Calculated properties

Task: estimate the DFT-LDA result for the (11-20) facet of Ag-Al compound Ag3Al in R-3m (7.2 Å film).
Answer: DOS near EF (about ±0.2 eV) 0.268 states/eV per atom